DFT results

PbSi4C5 [R3m], +1.2% biaxial strain in the (0001) plane / GFN1-xTB (tight binding) / directionally averaged hole effective mass (harmonic mean) 1.496 mₑ / strain-induced change in total energy 4.683 meV/atom / average in-plane stress (tensile positive) 4.964 GPa
rhombohedral Sn3PtS8 [R-3m, rhombohedral] / r²SCAN / directionally averaged hole effective mass (harmonic mean) 1.009 mₑ